Simulation summary

Ni substituting for Rh at an intrinsic stacking fault (ISF) on (111) in Rh (Fm-3m) was studied in r2SCAN, where its magnetic moment of Ni (on the site nearest the fault plane) equals 0.84 μB and its magnetic moment of Ni (far from the fault) equals 0.84 μB.